{"compound": "Mg2ZnO3", "space_group": "Ama2", "system": "(010) surface, 7.9 Å film", "method": "HSE06", "surface energy γ [J/m^2]": 0.85}